HSE06 gives BiIn4Se3 [I4/mmm] (remark: doubtful: it includes the strain energy of another functional's geometry) a formation energy from the elements of -0.36 eV/atom.

PBEsol+D3 gives ordered Ga0.75Al0.25P [Cm] (remark: doubtful: it includes the strain energy of another functional's geometry) a formation energy from the elements of -0.43 eV/atom.